| compound | system | method | pre-modification mean Bader charge of surface Ge that becomes bonded to 1 added O [e] | avg. Bader partial charge, surface Ge carrying 1 added O, after modification [e] | ⟨d(Ge–Ge)⟩ of the intact back bonds before modification for surface Ge bonded to 1 of the added O atoms [Å] | mean d(Ge–Ge) of intact back bonds, post-modification, surface Ge with 1 added O [Å] |
|---|---|---|---|---|---|---|
| H-passivated Ge(111), one H per top Ge, with 0.8 nm⁻² O added by adsorption | surface area of 1.25 nm² per cell | r2SCAN+rVV10 | 0.31 | 0.65 | 2.438 | 2.442 |